A neutral Ge vacancy (site 5 of 10) in Ge10Si5C (space group P1) (32-atom cell) was studied in LDA, where its density of states within about 0.4 eV of the Fermi level equals 0.161 states/eV per atom.

Within HSE06, a V_Cr⁰ center (next to 4 C and 2 N) in CrTiCN (space group P-1) (32-atom cell) is found to have a density of states within about 0.4 eV of the Fermi level of 0.119 states/eV per atom, a spin polarisation near the Fermi level of -4.06 %, a net spin moment of the cell of 1.524 μB and a largest spin moment on one atom of 2.425 μB.